Computed values

Q: What does r2SCAN give for CaMgTaN3 (No. 11)?
A: The SOC-corrected cohesive energy is 5.62 eV/atom.

Q: What does r2SCAN shifted to the HSE06 gap give for RaRhF5 (No. 71)?
A: The refractive index extrapolated to infinite wavelength is 1.69, the optical permittivity ε_opt is 2.85, the index of refraction at 589 nm is 1.72, the long-wavelength refractive-index anisotropy is 0.077, the birefringence at 589 nm is 0.083 and the threshold energy for direct absorption of 1 per micrometer is 2.57 eV.